Formula  System  Theory  Remark  Result
aqueous cleavage of the Si-O bond of SiF-O at a corner of the cube Si8O12, whose other corners bear H (a cluster model of SiO2) by water  microsolvated by 3 additional waters, in pure water, associative channel  ωB97M-V/C-PCM//B3LYP-D4  this method missed its lab check  Gibbs energy change ΔG for forming the prereaction complex from the separated reactants at 25 °C 28.3 kJ mol⁻¹; Gibbs free energy change for forming the intermediate adduct from the separated reactants at 25 °C 53.9 kJ mol⁻¹; G(TS2) − ΣG(isolated reactants) for Si–O bond breaking with 2 H transfers at 25 °C 70.4 kJ mol⁻¹; Gibbs free energy change from the separated reactants to the product complex at 25 °C 18.9 kJ mol⁻¹
aqueous cleavage of the Si-O bond of Si(CH3)(OH)2-OH (a cluster model of a low-k organosilicate) by OH⁻  3 extra explicit H2O, [etchant] = 1 M, associative pathway  PBE0-D3(BJ)/SMD//B3LYP-D4  this method missed its lab check  Gibbs energy change ΔG for forming the prereaction complex from the separated reactants at 25 °C 0.9 kJ mol⁻¹; relative Gibbs energy of TS1 (Si-O formation, 25 °C, separated reactants taken as zero) 53.8 kJ mol⁻¹; Gibbs free energy change for forming the intermediate adduct from the separated reactants at 25 °C 43.0 kJ mol⁻¹; Gibbs free energy of TS2 (Si–O bond cleavage) relative to the separated reactants at 25 °C 54.5 kJ mol⁻¹; Gibbs free energy change from the separated reactants to the product complex at 25 °C 0.6 kJ mol⁻¹
aqueous Si-N scission with HF₂⁻ as the etching species (SiF₃-NHBH₂ cluster for SiBN)  3 extra explicit H2O, [etchant] = 1 M, associative pathway  r²SCAN-D4/SMD//B3LYP-D4  this method missed its lab check  Gibbs energy change ΔG for forming the prereaction complex from the separated reactants at 25 °C 18.5 kJ mol⁻¹; ΔG for forming the first intermediate, an adduct, from the separate reactants at 25 °C -24.7 kJ mol⁻¹; relative Gibbs energy of the adduct INT2 (25 °C, separated reactants as zero) 23.7 kJ mol⁻¹; Gibbs free energy change from the separated reactants to the product complex at 25 °C -100.1 kJ mol⁻¹
the aqueous cleavage of the Sn-N bond of SnF3-NHSn(OH)3 (a cluster model of the oxidised surface of a nitride of Sn) by HF with H3O⁺  3 further explicit waters, etchant at 1 mol/L, its parts already together, a path on which the metal first binds the new group  ωB97M-V/C-PCM//B3LYP-D4  this method missed its lab check; includes the metal's uptake of water; the metal may hold too few waters; forms with a further bridge, which can be much lower, were left out  Gibbs energy change ΔG for forming the prereaction complex from the separated reactants at 25 °C -190.8 kJ mol⁻¹; ΔG_TS1 vs. isolated reactants (Sn–F bond making plus 2 H transfers, T = 25 °C) -136.5 kJ mol⁻¹; Gibbs free energy of the intermediate (bond intact, new non-water ligand on the metal) relative to the separated reactants at 25 °C -212.6 kJ mol⁻¹; relative Gibbs energy of TS2 (Sn-N cleavage and H transfer, 25 °C, separated reactants = 0) -138.6 kJ mol⁻¹; Gibbs free energy change from the separated reactants to the product complex at 25 °C -254.2 kJ mol⁻¹
the aqueous oxidation of the Si-Si bond of SiF3-SiH2CH3 (a cluster model of carbon-doped silicon) by HO2⁻  3 further explicit waters, etchant at 1 mol/L, multistep oxidation  ωB97M-V/C-PCM//B3LYP-D4  this method missed its lab check  Gibbs energy change ΔG for forming the prereaction complex from the separated reactants at 25 °C 18.3 kJ mol⁻¹; Gibbs free energy change for forming the intermediate adduct from the separated reactants at 25 °C -52.8 kJ mol⁻¹; TS2 free energy at 25 °C referenced to infinitely separated reactants (Si-O bond making, Si-Si and O-O bond breaking) -15.3 kJ mol⁻¹; Gibbs free energy change from the separated reactants to the product complex at 25 °C -618.8 kJ mol⁻¹
the aqueous cleavage of the Si-H bond of Si(SiH3)(OH)2-H (a cluster model of silicon) by acid hydrolysis with H3O⁺  3 further explicit waters, etchant at 1 mol/L, direct path with no adduct  r²SCAN-D4/SMD//B3LYP-D4  this method missed its lab check; probably too high, as the hydronium must stay beside the bond  Gibbs energy change ΔG for forming the prereaction complex from the separated reactants at 25 °C 23.6 kJ mol⁻¹; Gibbs free energy of activation for Si–O bond formation, Si–H bond cleavage and 2 H transfers at 25 °C relative to the separated reactants 91.3 kJ mol⁻¹; Gibbs free energy change from the separated reactants to the product complex at 25 °C -53.4 kJ mol⁻¹
the aqueous cleavage of the Sn-O bond of Sn(OH)3-OSn(OH)2CH3 (a cluster model of a tin-oxo resist) by HF2⁻  3 further explicit waters, etchant at 1 mol/L, a path on which the metal first binds the new group  PBE0-D3(BJ)/SMD//B3LYP-D4  this method missed its lab check; includes the metal's uptake of water; the metal may hold too few waters; forms with a further bridge, which can be much lower, were left out  Gibbs energy change ΔG for forming the prereaction complex from the separated reactants at 25 °C -23.9 kJ mol⁻¹; relative Gibbs energy of TS1 (Sn-F formation, 25 °C, separated reactants taken as zero) -1.0 kJ mol⁻¹; G_rel of the 1st intermediate (intact bond, new metal-bound group other than H2O, T = 25 °C, referenced to separated reactants) -56.9 kJ mol⁻¹; Gibbs energy at 25 °C of the second transition state, where the tin–fluorine bond forms, referenced to infinitely separated reactants -19.8 kJ mol⁻¹; relative free energy of the bond-intact second intermediate bearing a new non-aqua ligand on the metal (25 °C, sum of isolated reactants set to zero) -79.2 kJ mol⁻¹; Gibbs free energy of TS3 (Sn-O bond cleavage) relative to the separated reactants at 25 °C -36.8 kJ mol⁻¹
Si-N bond scission by aqueous NH₃ in Si(OH)₃-NH₂ (a model cluster for Si3N4)  3 extra explicit H2O, [etchant] = 1 M, associative pathway  ωB97M-V/C-PCM//B3LYP-D4  this method missed its lab check  Gibbs energy change ΔG for forming the prereaction complex from the separated reactants at 25 °C 12.9 kJ mol⁻¹; relative Gibbs energy of TS1 (Si-N formation, 25 °C, separated reactants taken as zero) 59.2 kJ mol⁻¹; Gibbs free energy change for forming the intermediate adduct from the separated reactants at 25 °C 46.0 kJ mol⁻¹; Gibbs free energy of TS2 (Si–N bond cleavage) relative to the separated reactants at 25 °C 58.4 kJ mol⁻¹; Gibbs free energy change from the separated reactants to the product complex at 25 °C 4.4 kJ mol⁻¹